Calculated properties

With r²SCAN, we obtain for an In atom (bonded to 6 O at 2.04 to 2.35 Å) in amorphous In-Ga-Zn oxide (In:Ga:Zn = 10:1:1) (defect-free, quenched sample 6) (remark: such values missed their lab check, which had only other elements; a learned potential made the glass; the sign means little, as η is near 1) a quadrupole coupling C_Q of ¹¹⁵In of 267 MHz and a field-gradient asymmetry η of 0.90.
Calculations on perovskite-type SrTiO3 in which lead replaces 2 of the strontium atoms in 8 formula units (unstressed Pm structure, one quasi-random configuration, a ≤ b ≤ c in pseudocubic notation) with GGA-PBEsol (remark: not checked against measurements; its symmetry isn't settled; omits the quantum motion that keeps real SrTiO3 non-polar; includes local shifts around the defects) yield a mean polar displacement of Ti along a of 0.000 Å, a mean polar displacement of Ti along b of 0.091 Å and a mean polar displacement of Ti along c of 0.097 Å.
With HSE06 on r2SCAN+rVV10 geometries, we obtain for wz-AlN with a cation-site Y concentration of 33.3% ((0001) layer, -3% biaxial strain, one quasi-random Al32Y16N48 structure, lowest polarization-inversion path found with no constraint on the path, 48 formula units) (remark: not checked against measurements; the path passes a structure below both polar states) a switching barrier of 11.1 meV per formula unit.
Calculations on the W_Ru-O_i pair in Ru in P63/mmc (96-atom host supercell) with r²SCAN yield a W-O distance (in the most stable configuration found) of 1.92 Å.
With optB88-vdW//rev-vdW-DF2, we obtain for the reaction Si2Cl6* → 2 SiCl3* on Si-terminated C54-TiSi2(111) precovered with 3.3 (Cp) per nm² (simulation cell of 1.82 nm² in the surface plane) (remark: the same calculation in rev-vdW-DF2 missed its lab check on clean surfaces' barriers; only an estimate, as no saddle converged; the clean surface's cell may differ in width; the clean surface's value is doubtful; it binds differently on the clean surface) an energy of the transition state less that on the clean surface, both relative to the gas of 1.19 eV.
With PBE0-D3(BJ)//ωB97X-D3(BJ), we obtain for the gas-phase ligand exchange MoHCp(CO)3 + AlCl3 → MoHCl(CO)3 + AlCpCl2 (remark: not checked against measurements) a transition-state enthalpy at 298 K (relative to the separated reactants, singlet path, step 1 of 2) of 62.3 kJ/mol.
Calculations on the complex formed by Al at a substitutional site and Sn at a substitutional site in diamond (C) (most favourable atomic arrangement for each defect charge) with DD-r2SCAN yield a lowest principal value of the elastic dipole (positive if it expands the crystal) (charge 0) of 54.9 eV, a middle principal value of the elastic dipole (positive if it expands the crystal) (charge 0) of 76.2 eV and a highest principal value of the elastic dipole (positive if it expands the crystal) (charge 0) of 78.8 eV.
With ωB97X-D3(BJ), we obtain for the Ti(CH3)Cl3 + SiH(CH3)3 → TiHCl3 + Si(CH3)4 TS (ligand exchange, gas phase) (on the S = 0 spin surface) a Si-C distance (forming bond) of 2.27 Å and a Si-C Mayer bond order (forming bond) of 0.46.
With rev-vdW-DF2 with spin-orbit coupling, we obtain for a bilayer of PtSSe (Se-Pt-S from the bottom) on ZrS2 in AbC AcB stacking (sites lettered from the bottom, anions in capitals, strained to a common lattice) (remark: not checked against measurements) a calculated band gap of 0.3 eV.
Calculations on a Mo atom (bonded to 5 S at 2.35 to 2.39 Å; 2.3 Å from the defect's centre; 3.0 Å into the monolayer MoS2 from the other interface) at an S vacancy (charge 0; 1.5 Å into the monolayer MoS2 from the interface) in a stack of a-SiO2/ML-MoS2 with r2SCAN ΔSCF on HSE06+D3(BJ) geometries (remark: atoms' shifts narrowly missed their lab check; one small model of the interface; includes a wider rearrangement of the stack; atoms move off their sites) yield a core-level Mo 3d binding-energy shift (relative to the same atom without the defect) of -0.13 eV.
Calculations on an O atom (bonded to 3 In and 1 Ga; 3.45 Å from the defect) at interstitial H (charge +1; as a hydroxyl; nearest metals In at 2.5 Å, In at 2.5 Å, In at 2.7 Å, Zn at 3.0 Å and In at 3.3 Å) in amorphous In-Ga-Zn-O (In:Ga:Zn = 2:1:2) with r²SCAN (remark: such values missed their lab check; a learned potential made the glass) yield a quadrupole coupling C_Q of ¹⁷O of 1.31 MHz and a field-gradient asymmetry η of 0.71.
With r²SCAN, we obtain for a Zn atom (with a share of the trapped electrons; neighbours O at 1.94, 1.99 and 1.99 Å; nearest metal In at 2.58 Å; 2.2 Å from the defect) at an O vacancy with one H 2.7 Å away (charge -1; as H on metal; the missing O was bonded to 1 In and 3 Zn; the metals nearest to the vacant site are In at 1.4 Å, Zn at 2.2 Å, Zn at 2.4 Å, Zn at 3.0 Å and In at 3.2 Å) in amorphous-phase InGaZnO4 (remark: such values missed their lab check; a learned potential made the glass; metals trap two of the electrons, and in HSE06 such forms are almost never as stable as charge +1; includes a lasting rearrangement of the glass) a quadrupole coupling C_Q of ⁶⁷Zn of 10.9 MHz and a field-gradient asymmetry η of 0.45.